NbPbSi2C2Sn2 (space group Pm), 2 + 2 superlattice | PBEsol | crystal density 7.333 g/cm³ | average nearest-neighbor distance 2.183 Å | lattice constant a 9.158 Å | unit-cell parameter b 3.148 Å | lattice parameter c 9.789 Å | cell angle beta (conventional cell) 97.54 degrees
In4P2SbAs (space group No. 115), 1 + 1 superlattice | r2SCAN | crystal density 5.207 g/cm³ | average nearest-neighbor distance 2.621 Å | lattice constant a 4.327 Å | lattice parameter c 12.23 Å | mean interatomic distance between arsenic and its 4 nearest neighbouring atoms 2.642 Å | mean interatomic distance between antimony and its 4 nearest neighbouring atoms 2.778 Å